DFT results

PBEsol predicts that Pt2Si in I4/mmm (at 2.5 GPa) has a density of states within about 0.2 eV of the Fermi energy of 0.250 states/eV per atom, a mean magnitude of the group velocity on the Fermi surface of 10.48 10⁵ m/s, a G<sub>H</sub> of 70.88 GPa, a Young's modulus E in the Hill approximation of 193.8 GPa, an elastic stiffness coefficient c<sub>11</sub> of 329.9 GPa and an elastic stiffness coefficient c<sub>12</sub> of 229.3 GPa.